Computed values

Crystal & Symmetry & Theory & Result \\
\hline
EuRu(PO$_4$)$_2$ & C2/m, No. 12 & r2SCAN & nearest neighbours (P–O) 1.52 Å; nearest neighbours (Ru–O) 1.95 Å; nearest neighbours (Eu–O) 2.47 Å \\
Ta$_5$Mn$_6$Al & Immm, No. 71 & r2SCAN & nearest neighbours (Ta–Mn) 2.58 Å; nearest neighbours (Mn–Al) 2.64 Å \\
ordered Cs$_{0.5}$Li$_{0.5}$AcSe$_2$ & Cmcm, No. 63 & r2SCAN+rVV10 & nearest neighbours (Li–Se) 2.56 Å; nearest neighbours (Ac–Se) 3.05 Å; nearest neighbours (Cs–Se) 3.65 Å \\
Cs2KLuI6 & Fm-3m & r2SCAN+rVV10 & nearest neighbours (Lu–I) 2.94 Å; nearest neighbours (K–I) 3.26 Å; nearest neighbours (Cs–I) 4.39 Å \\
La2Pt4AuGe3 & P-4m2 & r2SCAN & nearest neighbours (Pt–Ge) 2.41 Å; nearest neighbours (Pt–Au) 2.66 Å; nearest neighbours (La–Pt) 3.27 Å \\
RbMgSnTe3 & P21/m & r2SCAN+rVV10 & nearest neighbours (Mg–Te) 2.77 Å; nearest neighbours (Sn–Te) 2.91 Å; nearest neighbours (Rb–Te) 3.70 Å \\
K3NaNp2Se6 & C2/m & r2SCAN+rVV10 & nearest neighbours (Np–Se) 2.84 Å; nearest neighbours (Na–Se) 3.02 Å; nearest neighbours (K–Se) 3.19 Å \\
C$_{15}$H$_{12}$O$_2$ & P2$_1$, No. 4 & r2SCAN+rVV10 & nearest neighbours (C–H) 1.08 Å; nearest neighbours (C–O) 1.21 Å; nearest neighbours (C–C) 1.39 Å \\
Ti$_8$NiRh$_3$ & P4/mmm, No. 123 & r2SCAN & nearest neighbours (Ti–Ni) 2.62 Å; nearest neighbours (Ti–Rh) 2.67 Å \\
Rh$_2$Se & Cmcm, No. 63 & r2SCAN+rVV10 & nearest neighbours (Rh–Se) 2.42 Å \\
Zr4RhCu3 & R-3m & r2SCAN & nearest neighbours (Zr–Cu) 2.74 Å; nearest neighbours (Zr–Rh) 2.81 Å \\
HfTiPdAg & P4mm, No. 99 & r2SCAN & nearest neighbours (Hf–Pd) 2.76 Å; nearest neighbours (Ti–Ag) 2.77 Å \\
LaTi$_2$Al$_{20}$ & Fd$\bar{3}$m, No. 227 & r2SCAN & nearest neighbours (Ti–Al) 2.60 Å; nearest neighbours (Al–Al) 2.73 Å; nearest neighbours (La–Al) 3.17 Å \\
SrCu$_2$BS$_4$ & I$\bar{4}$2m, No. 121 & r2SCAN & nearest neighbours (B–S) 1.93 Å; nearest neighbours (Cu–S) 2.36 Å; nearest neighbours (Sr–S) 2.94 Å \\
K$_2$BiSi$_3$O$_9$ & R3, No. 146 & r2SCAN & nearest neighbours (Si–O) 1.59 Å; nearest neighbours (Bi–O) 2.11 Å; nearest neighbours (K–O) 2.61 Å \\
YSc$_2$Cu$_4$Ge$_4$ & Immm, No. 71 & r2SCAN & nearest neighbours (Cu–Ge) 2.44 Å; nearest neighbours (Sc–Ge) 2.86 Å; nearest neighbours (Y–Ge) 2.90 Å \\